surface reaction SiH₃N(CH₃)₂_ad → SiH₂N(CH₃)₂_ad + H_ad on Si-terminated TaSi₂(101̄2) in the presence of 7.9 coadsorbed Cl per nm², surface cell area 1.53 nm² / optB88-vdW//rev-vdW-DF2 (remark: the same calculation in rev-vdW-DF2 missed its lab check on clean surfaces' barriers; the layer has a lower arrangement that the search missed; the surface itself rearranges; the layer rearranges into a higher form than its reference, and a lower one may exist; may include a further rebuilding of the surface) / energy of the transition state less that on the clean surface, both relative to the gas 0.90 eV
surface reaction HCOOH(ads) → HCOO(ads) + H(ads) on Ru(101̄5) precovered with 1.8 ethylcyclopentadienyl groups per nm², surface cell area 1.69 nm² / r2SCAN+rVV10//rev-vdW-DF2 (remark: the same calculation in rev-vdW-DF2 missed its lab check on clean surfaces' barriers; the clean surface's cell may differ in width) / energy of the transition state less that on the clean surface, both relative to the gas 0.00 eV